First-principles data

cubic MoCoSi (space group F-43m) was studied in LDA (remark: doubtful: the smearing may have much effect on the result), where its net moment equals 0.0 μB/atom.
Within PBEsol, orthorhombic BaCoOSe (space group Cmcm) (-1.2% biaxial strain parallel to (001)) is found to have a net moment of 0.7 μB/atom.
Within PBE, trigonal Co5Pt2Cu (space group P3m1) (under biaxial strain of +1.5% in the (0001) plane, other dimensions fixed) is found to have a net moment of 1.1 μB/atom.
Within PBE, monoclinic ordered Nb0.5Ta0.5VO4 (space group Pm) (+1% biaxial strain parallel to (001)) is found to have a net moment of 0.3 μB/atom.
monoclinic Lu2Ru3Fe3Si4 (space group P2/m) was studied in revPBE+U, where its net moment equals 0.4 μB/atom.
cubic LaFeO3 (space group Pm-3m) was studied in PW91, where its net moment equals 0.6 μB/atom. In the lab, LaFeO3 (orthorhombic perovskite, Pnma) shows a saturation moment per atom of 0.0088 μB (single crystal, in a saturating field, weak ferromagnetic moment of canted antiferromagnet, bulk).
Within PBE, a 2D sheet of Hf2VSe6 (isotropic in-plane strain of -1%) is found to have a net moment of 0.1 μB/atom.
hexagonal CsMnI3 (space group P63/mmc) (+1% biaxial strain parallel to (0001)) was studied in PBEsol, where its net moment equals 0.0 μB/atom.